Computed values

We ran PET-OMat-S (machine-learned potential) on ZrPt6Ag in P4/mmm, tetragonal and found that its volume is 16.3 Å³ per atom.
When YSO in P1, triclinic is calculated with BLYP, the volume is 19.3 Å³ per atom.
When LaNi2Si2N in P4/mmm, tetragonal is calculated with MACE-MPA-0 (machine-learned potential), the volume is 14.1 Å³ per atom.
When Pb4Sn2SeTe5 in P3m1, trigonal is calculated with DFT-PBEsol, the volume is 31.8 Å³ per atom.